V2CAs MAX phase; r2SCAN meta-GGA; plasma energy in r2SCAN 4.10 eV; resistivity at 300 K of a square wire 8 nm wide in r2SCAN 32.5 μΩ cm; phonon-limited resistivity at 77 K by Ziman's formula in r2SCAN 2.05 μΩ cm; Drude lifetime of the electrons at 300 K in r2SCAN 10.0 fs; rise of the phonon-limited resistivity with temperature at 300 K in r2SCAN 0.439 % per K; ratio of the highest to the lowest resistivity by direction in r2SCAN 1.58
SrNiGe (space group Pnma); r2SCAN meta-GGA; plasma energy in r2SCAN 2.47 eV; Drude lifetime of the electrons at 300 K 13.3 fs; rise of the phonon-limited resistivity with temperature at 300 K 0.354 % per K; ratio of the highest to the lowest resistivity by direction 3.89; phonon-limited resistivity at 300 K along the best direction 38.71 μΩ cm
Ti2WGe2 (space group P4/mbm), spin-orbit: if heavy; the bands' velocities (r2SCAN, with PBEsol's spin-orbit correction); plasma energy in r2SCAN 2.00 eV
ScPtAl (space group Pnma); the bands' velocities (r2SCAN, with PBEsol's spin-orbit correction); plasma energy in r2SCAN 3.36 eV
Ti2NbSnN (space group Cmcm); r2SCAN meta-GGA; plasma energy in r2SCAN 3.45 eV; resistivity at 300 K of a square wire 8 nm wide in r2SCAN 54.5 μΩ cm; phonon-limited resistivity at 77 K by Ziman's formula in r2SCAN 6.61 μΩ cm; Drude lifetime of the electrons at 300 K in r2SCAN 8.1 fs; rise of the phonon-limited resistivity with temperature at 300 K in r2SCAN 0.386 % per K; ratio of the highest to the lowest resistivity by direction 1.50
Th3B2C3 (space group P2/m); r2SCAN meta-GGA; plasma energy in r2SCAN 3.46 eV; resistivity at 300 K of a square wire 8 nm wide in r2SCAN 46.2 μΩ cm; phonon-limited resistivity at 77 K by Ziman's formula in r2SCAN 6.61 μΩ cm; Drude lifetime of the electrons at 300 K in r2SCAN 8.3 fs; rise of the phonon-limited resistivity with temperature at 300 K 0.404 % per K; ratio of the highest to the lowest resistivity by direction in r2SCAN 4.87
Zr5AlSb3 (space group P63/mcm); the bands' velocities (r2SCAN, with PBEsol's spin-orbit correction); plasma energy in r2SCAN 2.15 eV
Ti6Si2B (space group P-62m); r2SCAN meta-GGA; plasma energy in r2SCAN 2.99 eV; resistivity at 300 K of a square wire 8 nm wide in r2SCAN 18.7 μΩ cm; phonon-limited resistivity at 77 K by Ziman's formula in r2SCAN 2.30 μΩ cm; Drude lifetime of the electrons at 300 K in r2SCAN 19.6 fs; rise of the phonon-limited resistivity with temperature at 300 K in r2SCAN 0.415 % per K; ratio of the highest to the lowest resistivity by direction 4.97
Ti3Ni4Al2 (space group P-3m1); r2SCAN meta-GGA; plasma energy in r2SCAN 2.34 eV; resistivity at 300 K of a square wire 8 nm wide in r2SCAN 148.6 μΩ cm; phonon-limited resistivity at 77 K by Ziman's formula in r2SCAN 20.87 μΩ cm; Drude lifetime of the electrons at 300 K in r2SCAN 7.1 fs; rise of the phonon-limited resistivity with temperature at 300 K in r2SCAN 0.362 % per K; ratio of the highest to the lowest resistivity by direction 1.01
Sc5Ni2Al3 (space group Cmcm); r2SCAN meta-GGA; plasma energy in r2SCAN 2.17 eV; resistivity at 300 K of a square wire 8 nm wide in r2SCAN 96.5 μΩ cm; phonon-limited resistivity at 77 K by Ziman's formula in r2SCAN 12.73 μΩ cm; Drude lifetime of the electrons at 300 K 12.58 fs; rise of the phonon-limited resistivity with temperature at 300 K in r2SCAN 0.367 % per K; ratio of the highest to the lowest resistivity by direction in r2SCAN 1.42
Sn4P3 (tetratin triphosphide) (space group R-3m); the bands' velocities (r2SCAN, with PBEsol's spin-orbit correction); plasma energy in r2SCAN 4.68 eV
Ta3Al2C (space group P4132); the bands' velocities (r2SCAN, with PBEsol's spin-orbit correction); plasma energy in r2SCAN 1.94 eV
YNiAl4 (space group Cmcm); r2SCAN meta-GGA; plasma energy in r2SCAN 4.40 eV; resistivity at 300 K of a square wire 8 nm wide in r2SCAN 24.0 μΩ cm; phonon-limited resistivity at 77 K by Ziman's formula in r2SCAN 2.15 μΩ cm; Drude lifetime of the electrons at 300 K in r2SCAN 14.1 fs; rise of the phonon-limited resistivity with temperature at 300 K 0.384 % per K; ratio of the highest to the lowest resistivity by direction in r2SCAN 3.25
Ti3CBi (space group Cmcm); the bands' velocities (r2SCAN, with PBEsol's spin-orbit correction); plasma energy in r2SCAN 2.89 eV
Ni3PdSi4 (space group P21/m); r2SCAN meta-GGA; plasma energy in r2SCAN 5.05 eV; resistivity at 300 K of a square wire 8 nm wide in r2SCAN 19.3 μΩ cm; phonon-limited resistivity at 77 K by Ziman's formula in r2SCAN 1.86 μΩ cm; Drude lifetime of the electrons at 300 K in r2SCAN 13.6 fs; rise of the phonon-limited resistivity with temperature at 300 K 0.380 % per K; ratio of the highest to the lowest resistivity by direction in r2SCAN 1.33
HoCuGe (space group P63mc); r2SCAN meta-GGA; plasma energy in r2SCAN 2.06 eV; Drude lifetime of the electrons at 300 K 32.8 fs; rise of the phonon-limited resistivity with temperature at 300 K 0.356 % per K; ratio of the highest to the lowest resistivity by direction 3.27; phonon-limited resistivity at 300 K along the best direction 26.97 μΩ cm